First-principles data

With DFT-PBE, we obtain for PbTiSb2 in R3m, No. 160 (-3.6% [0001] uniaxial strain) a lowest ω_opt(Γ) (< 0 if imaginary) of 25.77 cm^-1. With Tersoff (force field), we obtain for 3C-silicon carbide in F-43m, No. 216 (+1% [001] uniaxial strain) a lowest ω_opt(Γ) (< 0 if imaginary) of 968.1 cm^-1. With MACE-MPA-0 (machine-learned potential), we obtain for ilmenite LN a lowest ω_opt(Γ) (< 0 if imaginary) of 150.7 cm^-1. Calculations on ScInN2 in P4/mmm, No. 123 (+3.6% uniaxial deformation along [110], cell otherwise fixed) with DFT (LDA) yield a lowest ω_opt(Γ) (< 0 if imaginary) of -58.33 cm^-1.